Calculated properties

Formula	Symmetry	Functional	Result
CaEuAuN	Cmcm	DFT-r2SCAN	Eu magnetic moment 6.52 μB; N magnetic moment -0.09 μB
NpTm₃Rb₃S₈	No. 166	r2SCAN+rVV10	ΔHf -2.1 eV/atom
α-CuH₄P₂O₄	-	r2SCAN+rVV10	single-crystal elastic constant C46 -1.0 GPa
Ga₂NiAc₃O₉	No. 164	r2SCAN+U	ρλ along the worst axis 234 ×10⁻¹⁶ Ω m²; transport spin polarization Pt 100 %
MnNiZnGa	F-43m	DFT-r2SCAN	volume 13 Å3/atom
SrGeO₂S	No. 63	DFT-r2SCAN	dNN(Ge–O) 1.87 Å; dNN(Ge–S) 2.21 Å; dNN(Sr–O) 2.67 Å
RhCaSr₂O₆	No. 225	DFT-r2SCAN	Ca NQCC (absolute value) 0.0087 MHz; highest ν_NQR(Ca) 0.0019 MHz; Vzz(Rh) -0.052 ×10²¹ V/m²; rhodium electric field gradient (EFG) asymmetry parameter 0.00; Vzz(O) 5.91 ×10²¹ V/m²; oxygen electric field gradient (EFG) asymmetry parameter 0.04
TiSrKBr₆	No. 9	r2SCAN+U+rVV10	valence band effective density of states Nv at room temperature 3.2e+20 per cm³; E(VB) − E(VB−1) in the spin channel of the valence-band maximum 0.00 eV; energy offset to the valence-band maximum of the other spin channel 1.02 eV
CoZn4	I4/mmm	DFT-r2SCAN	abs. cross section per particle volume (small sphere in water, 400–700 nm) 12 μm²/μm³; abs. cross section per particle volume (small sphere in water, 700–1350 nm) 3.7 μm²/μm³
Heusler SnNi₂Li	-	DFT-r2SCAN	wavelength of the dip in reflectivity 450 nm; reflectance at the dip 36 %
K2MgPb	Cmcm	DFT-r2SCAN	K 3p electron count per atom (filled states) 6.0; barycentre of the filled part of the K 3p band referenced to the valence band edge Ev -15.31 eV; Pb 6s electron count per atom (filled states) 1.8; barycentre of the filled part of the Pb 6s band referenced to the valence band edge Ev -8.03 eV; Pb 6p electron count per atom (filled states) 4.0; barycentre of the filled part of the Pb 6p band referenced to the valence band edge Ev -0.90 eV
Tl₂RbCs₃F₉	No. 164	DFT-r2SCAN	reflectance at a wavelength of 450 nm 3 %; reflectance at a wavelength of 550 nm 4 %; reflectance at a wavelength of 633 nm 4 %; reflectance at a wavelength of 650 nm 4 %